First-principles data

[r2SCAN] GdTe2 in P4/nmm: density = 7.67 g/cm3, formation energy ΔEcp relative to the most competing phases = 29 meV atom⁻¹, cohesive energy per atom = 4.22 eV per atom, density of states at the Fermi level = 0.20 per eV per atom
[r2SCAN] monoclinic MnPdSb6 in C2/m: density = 6.89 g/cm3, formation energy ΔEcp relative to the most competing phases = 22 meV atom⁻¹, cohesive energy per atom = 2.99 eV per atom, density of states at the Fermi level = 0.43 per eV per atom
[r2SCAN] monoclinic Cu2TcI6 in P21/c: density = 5.67 g/cm3, cohesive energy per atom = 2.60 eV per atom
[r2SCAN] rhombohedral LiScSe2 in R-3m: density = 4.22 g/cm3, formation energy ΔEcp relative to the most competing phases = -63 meV atom⁻¹, cohesive energy per atom = 4.50 eV per atom
[r2SCAN] La2NF in R-3m: density = 7.04 g/cm3, formation energy ΔEcp relative to the most competing phases = 60 meV atom⁻¹, cohesive energy per atom = 5.66 eV per atom, density of states at the Fermi level = 0.31 per eV per atom
[r2SCAN+U] triclinic Cu5O2(PO4)2 in P-1: density = 4.76 g/cm3
[PBEsol] Cr3AlC2 MAX phase in P63/mmc: density = 5.70 g/cm3, formation energy ΔEcp relative to the most competing phases = 80 meV atom⁻¹, density of states at the Fermi level = 0.78 per eV per atom
[r2SCAN+rVV10] rhombohedral Cu3Hf3S8 in R-3m: density = 6.07 g/cm3, formation energy ΔEcp relative to the most competing phases = 20 meV atom⁻¹, cohesive energy per atom = 5.32 eV per atom, density of states at the Fermi level = 0.26 per eV per atom
[r2SCAN+U] cubic Sc2V2O7 in Fd-3m: density = 4.43 g/cm3, formation energy ΔEcp relative to the most competing phases = 56 meV atom⁻¹
[r2SCAN] LiCo2Ni5 in Fmm2: density = 8.20 g/cm3, formation energy ΔEcp relative to the most competing phases = 32 meV atom⁻¹, cohesive energy per atom = 4.27 eV per atom, density of states at the Fermi level = 0.70 per eV per atom
[r2SCAN] trigonal CaZn2N2 in P-3m1: density = 5.38 g/cm3, formation energy ΔEcp relative to the most competing phases = -83 meV atom⁻¹
[r2SCAN] trigonal TiNb3Al2C2 in P3m1: density = 5.84 g/cm3, formation energy ΔEcp relative to the most competing phases = 5 meV atom⁻¹, density of states at the Fermi level = 0.38 per eV per atom